- slab model of the orthorhombic Pca21 Hf0.5Zr0.5O2 (011) surface (free-standing, 8 cation layers), adsorbate-free, polar along c, Hf and Zr ordered in alternate layers: r2SCAN+rVV10 (remark: not checked against measurements; it may have no barrier to the lower form; only metastable) mean nearest-neighbor cation–anion distance in cation layer 7 from the polarization's positive face 2.119 Å, mean nearest-neighbor cation–anion distance in cation layer 8 from the polarization's positive face 2.083 Å